Calculated properties

crystal & symmetry & functional & remark & energy relative to the P-62m structure [meV/atom] \\
\hline
tetragonal NaO & P4/mmm & r2SCAN+rVV10 & doubtful: it includes the strain energy of another functional's geometry & 430.9 \\
hexagonal RbO & P6$_{3}$/mmc & r2SCAN & - & 33.90 \\
orthorhombic CoMnP & Pnma & SevenNet-l3i5 (machine-learned potential) & - & -40.01 \\
BaI2 & P-3m1 & r2SCAN+D3(BJ) & - & 86.97 \\